HSE06 gives ordered Sc0.5In0.5N (space group #166) a calculated bandgap of 3.06 eV.
MACE-MPA-0+D3(BJ) (machine-learned potential) predicts that CaO4Zn3 (space group #25) has a ΔEf of -1.91 eV atom⁻¹.
r2SCAN gives PbFCl-type BrFPb (fixed PbFCl cell) an average nearest-neighbor distance of 2.710 Å and a mean distance between the bromine site and the 13 closest atoms of 3.325 Å.
MACE-MPA-0 (machine-learned potential) predicts that GeWO5 (space group I4mm) (remark: without LO-TO splitting) has a highest phonon wavenumber at q = 0 (without LO–TO splitting) of 952 cm⁻¹.
PBEsol gives AlBi2O6Ru (space group #225) (at 4 GPa) a lattice parameter along the a axis of 7.642 Å, a crystal density of 9.555 g cm⁻³, an average nearest-neighbor distance of 2.043 Å, a smallest first-neighbour distance of oxygen of 1.867 Å, a longest O–X distance (X = first-shell neighbor) of 1.954 Å and a ΔV/V0 of -1.868 %.
PBEsol gives CuHg3S4 (space group #25) a density of electronic states g(E) within roughly 0.2 eV on either side of the Fermi level of 0.397 states/eV per atom.
PET-MAD-S 1.6 (machine-learned potential) gives ordered Cs0.5Rb0.5I4 (space group #7) (remark: without LO-TO splitting) a highest phonon wavenumber at q = 0 (without LO–TO splitting) of 163 cm⁻¹.
r2SCAN+rVV10 predicts that Ag2Cu7In2Ni (space group #25) has a calculated bandgap of 0.00 eV.